First-principles data

Mg5Y [Cmmm], under +3.6% shear between [001] and [100] / DFT (PBEsol) / average DOS within approximately ±0.2 eV of the Fermi level 0.604 states/eV per atom / energy relative to the unstrained structure 3.148 meV per atom / τ_shear 1.190 GPa
CaAuAs [P-6m2], under uniaxial strain of +1.5% in the [1-100] direction / r2SCAN+D3(BJ)-ATM+SOC / average DOS within approximately ±0.2 eV of the Fermi level 0.241 states/eV per atom / average electron speed at the Fermi level 4.385 10⁵ m/s / energy relative to the unstrained structure 1.507 meV per atom / axial stress under uniaxial loading (tensile positive) 1.423 GPa
Pt5GaP [P4/mmm] / r2SCAN meta-GGA / average DOS within approximately ±0.2 eV of the Fermi level 0.147 states/eV per atom
Zr3AgZn2 [P4mm] / DFT-LDA / average DOS within approximately ±0.2 eV of the Fermi level 0.701 states/eV per atom
PbSiGe2 [C2/m], +3% uniaxial strain along [010] / DFT-LDA / average DOS within approximately ±0.2 eV of the Fermi level 0.048 states/eV per atom / energy relative to the unstrained structure 6.587 meV per atom / axial stress under uniaxial loading (tensile positive) 2.808 GPa
Cr3Si [Pm-3n] / DFT-LDA / average DOS within approximately ±0.2 eV of the Fermi level 0.695 states/eV per atom
Hf2ZnN [P6_3/mmc] / WC / average DOS within approximately ±0.2 eV of the Fermi level 0.401 states/eV per atom
Fe8Al [I4/mmm] / DFT-LDA / average DOS within approximately ±0.2 eV of the Fermi level 1.214 states/eV per atom / spin polarization near the Fermi level 6.80 % / maximum spin magnetic moment on a single atom 2.127 Bohr magnetons
Au5Ag [P4/mmm], keeping the Au5Cu lattice / DFT (PBEsol) / average DOS within approximately ±0.2 eV of the Fermi level 0.264 states/eV per atom
ZrNbSn [I4/mmm], biaxially strained by +1% in the (110) plane / r2SCAN+D3(BJ)-ATM / average DOS within approximately ±0.2 eV of the Fermi level 0.528 states/eV per atom / energy relative to the unstrained structure 4.239 meV per atom / half-trace of the in-plane stress tensor (compression negative) 3.179 GPa
Mo3Cr [Pm-3n] / PBEsol+SOC / average DOS within approximately ±0.2 eV of the Fermi level 0.654 states/eV per atom
LaScPt2Zn [I-4m2], biaxially strained by -3% in the (001) plane / r2SCAN+SOC / average DOS within approximately ±0.2 eV of the Fermi level 0.579 states/eV per atom / energy relative to the unstrained structure 16.23 meV per atom / half-trace of the in-plane stress tensor (compression negative) -4.504 GPa
In2AlAs3 [Cm] / optPBE-vdW / average DOS within approximately ±0.2 eV of the Fermi level 0.404 states/eV per atom
AsAlNP [P2221] / r2SCAN+rVV10 / average DOS within approximately ±0.2 eV of the Fermi level 0.089 states/eV per atom
TaNbPd2 [P4mm] / vdW-DF3-opt1 / average DOS within approximately ±0.2 eV of the Fermi level 0.729 states/eV per atom / average electron speed at the Fermi level 3.826 10⁵ m/s
zinc-blende NiN / SCAN / average DOS within approximately ±0.2 eV of the Fermi level 0.868 states/eV per atom / average electron speed at the Fermi level 5.121 10⁵ m/s
TiMoCo6 [P4/mmm], on the lattice of TiMoRu6 / DFT-LDA / average DOS within approximately ±0.2 eV of the Fermi level 1.217 states/eV per atom / spin polarization near the Fermi level -69.35 % / maximum spin magnetic moment on a single atom 0.941 Bohr magnetons
Ti4Zn [I4/mmm], +2.4% biaxial strain in the (100) plane, other dimensions held / HSEsol / average DOS within approximately ±0.2 eV of the Fermi level 0.770 states/eV per atom / energy relative to the unstrained structure 17.45 meV per atom / half-trace of the in-plane stress tensor (compression negative) 6.702 GPa
Ta3NbRh4In2 [Amm2] / WC / average DOS within approximately ±0.2 eV of the Fermi level 0.762 states/eV per atom
Ti5In [P-62m], biaxially strained by +1% in the (0001) plane / DFT (PBEsol) / average DOS within approximately ±0.2 eV of the Fermi level 0.929 states/eV per atom / energy relative to the unstrained structure 2.357 meV per atom / half-trace of the in-plane stress tensor (compression negative) 2.118 GPa
Cu3Sn [P63/mmc], +3% biaxial strain in the (11-20) plane / BEEF-vdW / average DOS within approximately ±0.2 eV of the Fermi level 0.288 states/eV per atom / energy relative to the unstrained structure 7.873 meV per atom / half-trace of the in-plane stress tensor (compression negative) 3.203 GPa
Hf2ZrAg [P4/mmm] / HSE06 hybrid DFT / average DOS within approximately ±0.2 eV of the Fermi level 0.637 states/eV per atom / average electron speed at the Fermi level 3.203 10⁵ m/s
Hf2Ti2CN3 [Pmm2] / DFT (PBEsol) / average DOS within approximately ±0.2 eV of the Fermi level 0.356 states/eV per atom / G_Hill 184.5 GPa / Young's modulus (Voigt–Reuss–Hill average) 452.0 GPa / isotropic Poisson ratio (VRH) 0.225 / longitudinal acoustic velocity (polycrystalline average) 7.242 km s⁻¹ / S-wave velocity of the polycrystalline material 4.314 km s⁻¹
tetragonal YSi2, under uniaxial strain of +1.5% in the [100] direction / HSE06 hybrid DFT / average DOS within approximately ±0.2 eV of the Fermi level 0.297 states/eV per atom / energy relative to the unstrained structure 0.708 meV per atom / axial stress under uniaxial loading (tensile positive) 0.572 GPa